Simulation summary

Al5InSe4S2, sheet
functional: r2SCAN
alloy formation energy referenced to the corresponding In3Se2S and Al3Se2S sheets: 8.644 meV atom⁻¹